We ran r2SCAN+rVV10//rev-vdW-DF2 on CH₃OH(ads) on Rh(111) with an initial EtCp coverage of 1.9 per nm² (1.57 nm² cell) (remark: the same calculation in rev-vdW-DF2 missed its lab check on clean surfaces; the slab's lower magnetic state isn't used) and found that its adsorption energy, with more negative values meaning stronger binding is -0.68 eV.

We ran optB88-vdW//rev-vdW-DF2 on NH₃ on Cp-precovered Ru(10-15) (1.8 Cp/nm²) (1.69 nm² cell) (remark: the same calculation in rev-vdW-DF2 missed its lab check on clean surfaces) and found that its adsorption energy, with more negative values meaning stronger binding is -1.06 eV.

When InMe3 adsorbed on hydroxylated tetragonal SrTiO3(001), SrO-ended, with 3.3 OH that bridge two Sr and 3.3 lattice OH per nm² (coverage 0.83 per nm², intact) is calculated with HSE06-D3//r2SCAN+rVV10 (remark: not checked against measurements; the real surface's reconstruction is left out; the surface is metastable, as it has a lower form; a bond of the surface opens), the E_ad (negative values indicate attraction to the surface) is -1.85 eV.

We ran RPBE-D3//r2SCAN+rVV10 on O₂ adsorbed on the hydroxylated (0001) surface of α-Al₂O₃ carrying 5.1 terminal and 5.1 bridging OH per nm² (coverage 0.73 per nm², intact) (remark: not checked against measurements) and found that its E_ad (negative values indicate attraction to the surface) is -0.07 eV.